r2SCAN meta-GGA gives Pt substituting for Ge in kesterite Cu2ZnGeS4 (I-4) (1 in 4) a substitutional energy of 1.70 eV.
HSE06 hybrid DFT gives Ru substituting for Ge (6-fold site) in Ge3N4 (I41/amd) (1 in 12) (remark: doubtful: it includes the strain energy of another functional's geometry) a substitutional energy of 1.27 eV.